Computed values

zero-bias MIM junction of FE HfO2(111) (Pca2_1) with Ru(0001) on both sides, 6 cation planes thick, hcp Ru strained to fit the film, abrupt single-domain model, polarization counted from cubic fluorite, polarized from bottom to top, with one O vacancy just under cation plane 6 from the bottom (by its place in the cubic fluorite), on a site that is threefold in the bulk, one per 45 Å², neutral cell; RPBE on r²SCAN+rVV10 geometries (remark: not checked against measurements); vacancy creation energy referred to O2 at 0 K, with no correction: 4.51 eV
a shorted capacitor of polar (Pca21) Hf0.5Zr0.5O2 (111) between Ir(111) electrodes, 6 cation planes thick, ordered alloy, fcc Ir strained to fit the film, abrupt single-domain model, polarization counted from cubic fluorite, polarized from bottom to top, with one O vacancy just above cation plane 4 from the bottom (by its place in the cubic fluorite), on a site that is fourfold in the bulk, one per 45 Å², neutral cell; RPBE on r²SCAN+rVV10 geometries (remark: not checked against measurements); vacancy creation energy referred to O2 at 0 K, with no correction: 5.40 eV